Formula & Symmetry & System & Method & Remark & Result \\
\hline
rhombohedral LiAuH$_{2}$ & #166 & -2% uniaxial strain along [11-20] & PBEsol+D3 & - & ΔE vs. the undeformed cell 0.782 meV atom⁻¹; uniaxial tensile stress (negative in compression) -1.304 GPa \\
monoclinic K$_{4}$H$_{2}$ClBr & #10 & at 6 GPa & r²SCAN+D3(BJ) & - & frequency of the lowest Γ-point optical mode (negative values denote imaginary frequencies) 43.22 cm^-1; average high-frequency dielectric constant 2.703; mean long-wavelength refractive index 1.644 \\
orthorhombic Ti$_{2}$Nb & #63 & - & HSEsol+SOC & doubtful: the k-mesh, or the interpolation on it, may be too coarse & mean density of states in a window of roughly ±0.2 eV centred on E$_{F}$ 0.774 states/eV per atom \\
orthorhombic Al$_{4}$N$_{3}$Sb & #25 & - & vdW-DF3-opt2 & - & calculated bandgap 0.00 eV \\